[HSE06 + one-dimensional multiphonon theory] wurtzite GaN (space group P63mc), Be on Ga's site next to a vacancy of Ga, net spin 2 μB at charge +2 and 1 μB at charge +1 (remark: the same atoms are lower as another defect; such values missed their lab check badly, and real capture can be far faster): hole trapping cross-section at 300 K, direct multiphonon mechanism, trap charge +1 before capture = 1.1e-17 cm², hole trapping cross-section at 150 K, direct multiphonon mechanism, trap charge +1 before capture = 2.7e-18 cm², hole trapping cross-section at 450 K, direct multiphonon mechanism, trap charge +1 before capture = 1.9e-17 cm², hole capture coefficient Cp at 300 K by direct multiphonon capture, initial charge state +1 = 1.1e-10 cm³/s, apparent activation energy Eσ for hole capture at charge +1, from the cross-section near 300 K = 0.04 eV
[HISS + one-dimensional multiphonon theory with HSE06 coupling] bixbyite In2O3 (space group Ia-3, #206), complex of interstitial H and O-site N, overall spin moment 1 μB when the defect charge is +1, 0 μB when it is 0, metastable arrangement when it is +1 (remark: one charge is never the lowest (negative U); other routes probably dominate; depends on where the coupling is taken; such values missed their lab check badly, and real capture can be far faster): electron capture cross-section σn at 300 K via direct multiphonon emission, defect charge q = +1 before capture = 8.8e-18 cm²
[HISS + one-dimensional multiphonon theory with HSE06 coupling] alpha-Al2O3 (space group R-3c), Cu on Al's site, net spin 1 μB at charge +1 and 2 μB at charge 0 (remark: the carrier changes its orbital on the way; from an extrapolated curve; other routes probably dominate; such values missed their lab check badly, and real capture can be far faster): hole trapping cross-section at 300 K, direct multiphonon mechanism, trap charge 0 before capture = 1.3e-19 cm²
[HSE06 + one-dimensional multiphonon theory] 4H-SiC (space group P63mc), As on Si's site next to P on C's site, on the hexagonal site of C and the quasi-cubic site of Si, net spin 1 μB at charge +1 and 0 μB at charge 0 (remark: one charge is never the lowest (negative U); the same atoms are lower as another defect; from an extrapolated curve; near or past the s-wave limit, so it only shows fast capture; such values missed their lab check badly, and real capture can be far faster): electron capture cross-section σn at 300 K via direct multiphonon emission, defect charge q = +1 before capture = 2.5e-13 cm², electron capture cross-section σn at 150 K via direct multiphonon emission, defect charge q = +1 before capture = 4.8e-13 cm², electron capture cross-section σn at 450 K via direct multiphonon emission, defect charge q = +1 before capture = 1.6e-13 cm², Cn (300 K, direct multiphonon capture, defect charge q = +1 before capture) = 4.9e-06 cm³/s, local Arrhenius activation energy of the electron-capture cross-section σn at about 300 K, trap charge +1 before capture = -0.03 eV
[DD-r²SCAN + one-dimensional multiphonon theory with HSE06 coupling] HfZrO4 (space group Pc, #7), complex of an O vacancy and Zr-site La, 1Hf+2Zr-coordinated O site (mean 2.11 Å), net spin polarization 0 μB in the -1 charge state and 1 μB in the -2 charge state (remark: one charge is never the lowest (negative U); such values missed their lab check badly, and real capture can be far faster): electron capture cross-section σn at 300 K via direct multiphonon emission, defect charge q = -1 before capture = 4.8e-17 cm²
[r²SCAN + one-dimensional multiphonon theory with HSE06 coupling] α-quartz SiO2 (space group P3221), Ge on Si's site next to interstitial H, net spin 0 μB at charge +1 and 1 μB at charge 0 (remark: it has rearranged away from the named sites; one charge is never the lowest (negative U); one vibration describes it poorly; the carrier changes its orbital on the way; depends on where the coupling is taken; such values missed their lab check badly, and real capture can be far faster): hole trapping cross-section at 300 K, direct multiphonon mechanism, trap charge 0 before capture = 3e-17 cm²
[HSE06 + one-dimensional multiphonon theory] β-Ga2O3, complex of interstitial H and O-site C, on O bonded to 3 Ga at 1.91 Å on average, magnetization 1 μB per cell at charge 0 and 0 μB per cell at charge -1 (remark: one charge is never the lowest (negative U); the host also self-traps holes; from an extrapolated curve; other routes probably dominate; such values missed their lab check badly, and real capture can be far faster): hole trapping cross-section at 300 K, direct multiphonon mechanism, trap charge -1 before capture = 5.9e-19 cm², hole trapping cross-section at 150 K, direct multiphonon mechanism, trap charge -1 before capture = 2.3e-19 cm², hole trapping cross-section at 450 K, direct multiphonon mechanism, trap charge -1 before capture = 2.3e-18 cm², hole capture coefficient Cp at 300 K by direct multiphonon capture, initial charge state -1 = 3.6e-12 cm³/s, apparent activation energy Eσ for hole capture at charge -1, from the cross-section near 300 K = 0.07 eV
[DD-r²SCAN + one-dimensional multiphonon theory with HSE06 coupling] Si, complex of the Si self-interstitial and a substitutional Sb atom, overall spin moment 0 μB when the defect charge is +3, 1 μB when it is +2, metastable arrangement when it is +2 (remark: the pair isn't bound at some charges; the carrier changes its orbital on the way; such values missed their lab check badly, and real capture can be far faster): hole trapping cross-section at 300 K, direct multiphonon mechanism, trap charge +2 before capture = 2.5e-18 cm²